stack of two identically oriented WSe2 monolayers with an interlayer registry halfway between AbA BcB and AbA CaC, at 2 GPa vertical pressure, sites listed from the bottom up, capitals for anions | optB86b-vdW (remark: not checked against measurements; sensitive to the choice of valence shells) | energy (enthalpy) relative to AbA BcB stacking: 28.79 meV per unit cell | interlayer spacing between the facing atomic planes: 3.092 Å